{"compound": "ordered AlAs0.8Sb0.2(100) surface", "space_group": "I-4m2", "system": "4.1 Å film", "method": "HSE06", "EA [eV]": 3.45}
{"compound": "lutetium orthoniobate(110) surface", "space_group": "I4_1/amd", "system": "10.1 Å film", "method": "r2SCAN", "EA [eV]": 3.53}
{"compound": "ordered InTe0.5Se0.5", "space_group": "P3m1", "system": "sheet, 2 layers", "method": "HSE06@PBE", "EA [eV]": 4.12}
{"compound": "As2 Ba1 Zn2", "system": "(101) film, about 12 Å thick (on the ordered crystal's own axes), with P for the outermost As", "method": "PBEsol", "EA [eV]": 3.99}